Calculated properties

Crystal, Space group, Method, HSE06-calculated ionization energy (IE) [eV], HSE06 electron affinity of the most stable surface [eV]
low-temperature germanium disulfide(111) surface, Fdd2, "HSE06, as a correction to r2SCAN+rVV10", 7.08, 3.55